methylated amorphous SiO2 as a model for SiOCH, with 2.8 Si–CH3 nm⁻² and 1.4 OH nm⁻², pinacolborane adsorbed, 1.45 nm² cell / transition-state theory on ωB97M-V//r²SCAN+rVV10 (remark: not checked against measurements; one patch of a glass that a learned potential made; the slab may have a lower form) / Arrhenius E_des for intact molecular desorption at 250 °C 0.72 eV / log10 of the molecular desorption rate constant in s⁻¹ at 150 °C 8.8 / log10 of the molecular desorption rate constant in s⁻¹ at 250 °C 10.4 / log10 of the molecular desorption rate constant in s⁻¹ at 350 °C 11.5 / log10 of the molecular desorption rate constant in s⁻¹ at 450 °C 12.3
ZnInGaO4 in No. 160, interstitial magnesium, ordered model, charge +2, no free-carrier scattering, 1e20 defects/cm³, averaged over directions / HSE06 (partly with r²SCAN force constants) + T-matrix and Boltzmann transport (remark: the same calculation in r2SCAN missed its lab check on dopants that give free carriers; the defect's scattering is probably a little low; the real, disordered material conducts heat much less well) / lattice thermal conductivity (T = 300 K, boundary mean free path Λb = 20 nm) 4.68 W/m-K / lattice thermal conductivity (T = 300 K, boundary mean free path Λb = 100 nm) 7.84 W/m-K / lattice thermal conductivity (T = 300 K, boundary mean free path Λb = 1000 nm) 13.5 W/m-K